DFT results

Compound	Symmetry	Case	Method	Remark	Hole conductivity effective mass (directional harmonic mean) [m_e]
MgSnN<sub>2</sub>	Cm, monoclinic	-	TPSS	doubtful	1.397
MgK<sub>2</sub>SnS<sub>4</sub>	P-42m, tetragonal	keeping the MgAg<sub>2</sub>SnS<sub>4</sub> lattice	GGA-PBEsol	-	1.829
C<sub>18</sub>H<sub>10</sub>Cl<sub>2</sub>O<sub>2</sub>S<sub>2</sub>	P-1, triclinic	at 4.5 gigapascals	r2SCAN+D3(BJ)	doubtful	2.610
Ba<sub>2</sub>LaTaO<sub>6</sub>	C2/m, monoclinic	+1% [100] uniaxial strain	r²SCAN	doubtful	1.750